Formula & System & Functional & Remark & Average initial-state O 1s core-level binding energy shift relative to the same atoms in the defect-free structure [eV] \\
\hline
amorphous InGaZnO4 of low density (5.24 g/cm³) & 11 non-hydroxyl O atoms (those within 4 Å of the defect) at interstitial H (charge +1; as a hydroxyl; nearest metals Zn at 2.4 Å, In at 2.5 Å, In at 2.7 Å, In at 2.7 Å and Zn at 3.6 Å) & r2SCAN meta-GGA & not checked against measurements; a learned potential made the glass; without the cell's charged background, about 0.2 eV higher per unit of positive charge & 0.22 \\